Compound	System	Functional	Remark	Result
a free-standing (111) film of 6 cation layers cut from monoclinic (P21/c) Hf0.5Zr0.5O2	Hf and Zr in alternate planes, bare, doped with 1 Sr for Hf and 1 O vacancy per 49 Å² cell, dopants in the outermost cation layer	r2SCAN+rVV10	not checked against measurements	solution energy relative to rock-salt SrO and monoclinic HfO<sub>2</sub> -0.733 eV per Sr; doping-induced change in the vacuum level difference (dopant-side surface minus opposite surface) -0.43 eV
isolated slab with 6 metal-atom layers built from bulk P21/c ZrO<sub>2</sub> in the (-111) orientation	2 H<sub>2</sub>O per face per 44 Å² cell, with 1 Sr substituting Zr and 1 O vacancy in the same cell, dopants in the first cation layer	one-shot HSE06 on r2SCAN+rVV10 orbitals and geometries	not checked against measurements; includes a lasting rearrangement of the host	solution energy relative to rock-salt SrO and monoclinic ZrO<sub>2</sub> -0.581 eV per Sr